According to DFT-HSE06, trigonal Nb5 Ta4 (space group No. 164) has a calculated bandgap energy of 0.00 eV.
At the DFT-r2SCAN level, tetragonal Ba1 In1 Mg1 Pt2 (space group No. 119) shows a lattice parameter a of 4.424 Å and a lattice constant c of 11.96 Å.
At the DFT-r2SCAN level, gold on the nickel site in trigonal Co1 Ga6 Ni2 (space group No. 164) (1 in every 8 substituted) shows a DOS near EF (about ±0.4 eV) of 0.496 states/eV per atom.
According to DFT-HSE06, tungsten on the scandium site in tetragonal N2 Sc1 Zr1 (space group No. 123) (doped with 10% tungsten) has a DOS near EF (about ±0.4 eV) of 0.189 states/eV per atom.
At the DFT-r2SCAN level, the (100) surface of PdAu2In (space group I-4m2) (4.1 Å film) shows a calculated bandgap energy of 0.00 eV.
According to DFT-HSE06, sulfur on the chlorine site in monoclinic Br2 Cl1 Tl3 (space group No. 12) (1 in every 5 substituted) has a calculated energy separation between the highest filled and lowest empty states of 0.000 eV.
At the DFT-HSE06 level, monoclinic Hf1 Nb1 Ni1 Si2(010) surface (space group No. 12) (7.6 Å thick film) shows a DOS near EF (about ±0.2 eV) of 0.462 states/eV per atom.
At the DFT-HSE06 level, phosphorus on the sulfur site in tetragonal Ag1 Co2 S4 (space group No. 141) (1 in every 16 substituted) shows a substitution energy E_sub of 0.77 eV.